Simulation summary

| compound | space group | system | theory | distance from tin to the furthest atom in its first coordination sphere [Å] | out-of-plane strain normal to (010) [%] |
|---|---|---|---|---|---|
| AgCu4CoSn2 | Pmm2 | +2% biaxial strain in the (010) plane | DFT (r2SCAN) | 3.117 | -2.074 |